- 2H-ScCuO$_{2}$, W atom occupying a Sc lattice site, 12.5% W doping: DFT-PBEsol total magnetic moment per cell 3.002 Bohr magnetons, largest local spin magnetic moment μ$_{spin}$ 1.939 Bohr magnetons